Computed values

Calculations on CICl2F3 (Cmce, no. 64) with r2SCAN+rVV10 yield a m_e* (DOS) of 6.6 m_0, an electron effective density of states (Nc) at 300 K of 4.2e+20 cm^-3, a CB1–CB2 separation of 0.00 eV, a m_h of 1.3 m_0, an effective hole mass for density of states calculations of 2.2 m_0 and an effective valence band density of states (300 K) of 8.4e+19 cm^-3.
Calculations on NaTa(AsO4)2 (C2/m, no. 12) with r²SCAN yield a m_e* (DOS) of 2.1 m_0, an electron effective density of states (Nc) at 300 K of 7.8e+19 cm^-3, a CB1–CB2 separation of 0.83 eV, a m_h of 3.7 m_0, an effective hole mass for density of states calculations of 10 m_0 and an effective valence band density of states (300 K) of 8.5e+20 cm^-3.